Task: estimate the r2SCAN+D3(BJ) result for Nb replacing Mo (next to 4 S and 2 Se) in VMoS3Se (P1) (substituted fraction x = 1/4).
Answer: lattice parameter along the a axis 3.224 Å, unit cell dimension b 5.604 Å, length of lattice vector c 12.67 Å, mean dopant-site bond length (CN = 6) 2.474 Å and change in average atomic volume 1.937 %

Task: estimate the r2SCAN result for CsK2Sb (Fm-3m).
Answer: lattice parameter along the a axis 8.646 Å
Measurements on it find a = 8.61 Å (DO3 type, cubic).

Task: estimate the PBEsol result for TaFe2Pt (I-4m2).
Answer: lattice parameter along the a axis 3.720 Å and length of lattice vector c 7.796 Å

Q: What does r2SCAN give for Te replacing Cu in chalcopyrite copper aluminum selenide (I-42d) (substituted fraction x = 1/8)?
A: The lattice parameter along the a axis is 5.664 Å, the length of lattice vector c is 11.15 Å, the mean dopant-site bond length (CN = 4) is 2.708 Å and the change in average atomic volume is 3.537 %.

Task: estimate the r2SCAN result for Ga replacing Sn (3-fold site) in SnSTe (R3m) (substituted fraction x = 1/8).
Answer: lattice parameter along the a axis 7.794 Å, length of lattice vector c 19.17 Å, mean dopant-site bond length (CN = 3) 2.440 Å and change in average atomic volume -2.639 %

Task: estimate the r2SCAN result for Sr2Pt2GaAl (Ibam).
Answer: lattice parameter along the a axis 6.304 Å, unit cell dimension b 14.07 Å, length of lattice vector c 6.308 Å, ρ_calc 7.861 g/cm3, nearest-neighbor distance averaged over all atoms 2.795 Å and shortest interatomic distance 2.537 Å

Q: What does HSE06 give for Ba replacing La (7-fold site) in BiLa3O7 (Cmcm) (substituted fraction x = 1/12)?
A: The lattice parameter along the a axis is 7.820 Å, the unit cell dimension b is 11.29 Å, the length of lattice vector c is 7.996 Å, the mean dopant-site bond length (CN = 7) is 2.637 Å and the change in average atomic volume is 1.338 %.

Task: estimate the PBEsol result for a (11-20) film of RbRuF6 (about 8 Å thick).
Answer: lattice parameter along the a axis 5.160 Å, unit cell dimension b 6.784 Å, nearest-neighbor distance averaged over all atoms 1.997 Å and thickness between the outermost atoms 6.644 Å